Computed values

Compound  Symmetry  Theory  Remark  Energy per atom referenced to the Imm2-ordered phase with 100% unlike pairs [meV/atom]
monoclinic Li₃TaNb₂Co₃Al₃  Cc, monoclinic  HSE06  doubtful: it includes the strain energy of another functional's geometry  165.7